Calculated properties

Q: What does HSE03 give for a (100) slab of SrZnO2 (strontium zincate) (No. 62) (film thickness 8.7 Å) (remark: doubtful: the cells may differ in a second way, such as a distortion that only some of them made, so their differences needn't come from the stated change)?
A: The electron affinity (EA) is 3.35 eV.

Task: estimate the r2SCAN result for a (001) slab of CsMoO3 (No. 11) (film thickness 14.2 Å).
Answer: ionization potential (IP) 3.25 eV

Q: What does GFN1-xTB (tight binding) give for a neutral Sn-on-Si antisite (site 5 of 5) in SnSi5C2Ge4 (P1) (24-atom cell) (remark: doubtful: the cells may differ in a second way, such as a distortion that only some of them made, so their differences needn't come from the stated change)?
A: The N(E) within ~0.4 eV of E_F is 0.262 states/eV per atom.

Task: estimate the DD-r2SCANH result for a neutral Br vacancy in TaOCl2Br (C2/m) (30-atom cell).
Answer: theoretical energy separation between the highest filled and lowest empty states 2.433 eV, total magnetic moment per cell 1 μB and largest local spin magnetic moment μ_spin 0.218 μB

Experiment gives ZnGeN2 (Pna21) a band gap of 3.4 eV (vapor-liquid-solid grown, photoluminescence).
Task: estimate the HSE06 result for a substitutional B impurity at the Ge site in beta-NaFeO2-type zinc germanium dinitride (site fraction 1/8).
Answer: theoretical largest gap near E_F 3.344 eV and theoretical energy separation between the highest filled and lowest empty states 0.000 eV

Task: estimate the OFR2 result for Ti3NbMn4 (Pmmm).
Answer: N(E) within ~0.4 eV of E_F 1.088 states/eV per atom

Task: estimate the HSE06 result for a (100) slab of RbLiCl2 (No. 129) (film thickness 11.8 Å).
Answer: surface energy σ 0.18 J m-2

Q: What does PET-OMat-S (machine-learned potential) give for CaNi3Sb2 (No. 12)?
A: The arithmetic mean of the Voigt and Reuss shear moduli is 24.02 GPa, the Hill Young's modulus E_H is 64.99 GPa, the ν_VRH is 0.353, the longitudinal sound velocity v_l (polycrystalline) is 3.962 km/s, the polycrystalline transverse sound velocity is 1.890 km/s and the Debye temperature from elastic constants is 237.5 K.

Q: What does r2SCAN give for a neutral Ga monovacancy (site 1 of 3) in Co6Ga5Ge (No. 65) (calculated in a cell of 36 atoms) (remark: doubtful)?
A: The average outward movement of the atoms coordinating the defect site is 0.017 Å and the maximum atomic displacement in the host lattice is 0.113 Å.

Task: estimate the HISS result for Co2PtNi2Al5 (No. 99).
Answer: N(E) within ~0.4 eV of E_F 0.238 states/eV per atom

Task: estimate the r2SCAN result for a substitutional Ag impurity at the Cu site in V2CuAl (No. 123) (site fraction 1/8).
Answer: unit-cell parameter a 3.559 Å, cell parameter along the c axis 4.184 Å, average distance from the impurity site to the 12 nearest atoms 2.715 Å and atomic volume change ΔΩ/Ω_0 1.380 %

Q: What does HSE06 give for CdHgTeS (No. 9)?
A: The V/N is 30.2 Å³/atom.

Task: estimate the SevenNet-0 (machine-learned potential) result for Ti5Cu (Cmmm).
Answer: bulk elastic modulus 105 GPa

Q: What does PBEsol give for a (010) slab of Ba2SeTe (No. 59) (film thickness 16.9 Å)?
A: The surface energy σ is 0.29 J m-2.

Task: estimate the PBEsol result for a (110)-oriented film of CaLaZnIn (thickness ≈ 8 Å).
Answer: unit-cell parameter a 5.333 Å, lattice constant b 7.542 Å, mean nearest-neighbor separation 3.162 Å and height difference Δz between the highest and lowest atoms 5.490 Å

Q: What does r2SCAN give for a (100) slab of YMnNiGe2 (No. 119) (film thickness 8.0 Å)?
A: The vacuum work function is 4.15 eV.

Task: estimate the PBEsol+DMFT result for a substitutional Lu impurity at the La site in BaLa2RuO6 (No. 148) (site fraction 1/8).
Answer: largest long-lived d-shell local moment in the paramagnetic state 1.727 μB and largest instantaneous d-electron local moment 2.093 μB

Q: What does r2SCAN+SOC give for the (10-10) surface of Mg3Y3Zn2Al (P-62m) (6.6 Å film)?
A: The N(E) within ~0.2 eV of E_F is 0.948 states/eV per atom.

Q: What does PBEsol give for a substitutional Pt impurity at the Ga site in MnGa4 (No. 229) (site fraction 1/32)?
A: The unit-cell parameter a is 5.521 Å, the average distance from the impurity site to the 2 nearest atoms is 2.552 Å and the atomic volume change ΔΩ/Ω_0 is 0.205 %.

Q: What does PBEsol give for a substitutional In impurity at the Si site in PtPdSi (No. 129) (site fraction 1/8)?
A: The N(E) within ~0.4 eV of E_F is 0.154 states/eV per atom.

Q: What does HSE12s give for a (110)-oriented film of Zr2NbAg (ca. 7 Å thick, outermost silver exchanged for cadmium)?
A: The N(E) within ~0.2 eV of E_F is 0.994 states/eV per atom.

Task: estimate the PET-OMAD-S (machine-learned potential) result for a neutral In antisite on the Ag site in AgIn2 (No. 225) (indium-rich, 24 atoms/cell).
Answer: defect formation energy 0.30 eV

Q: What does r2SCAN give for MgMnPt2 (No. 123) (remark: not the ground state)?
A: The N(E) within ~0.4 eV of E_F is 0.240 states/eV per atom, the electron spin polarization in an energy window around E_F is -24.07 % and the largest local spin magnetic moment μ_spin is 4.097 μB.

Task: estimate the r2SCAN result for Fe substituting for Co (site 2 of 3) in Ti2Co3Sn2 (R3m) (1 in 12) (remark: doubtful).
Answer: unit-cell parameter a 4.234 Å, cell parameter along the c axis 20.56 Å, average distance from the impurity site to the 11 nearest atoms 2.697 Å and atomic volume change ΔΩ/Ω_0 0.318 %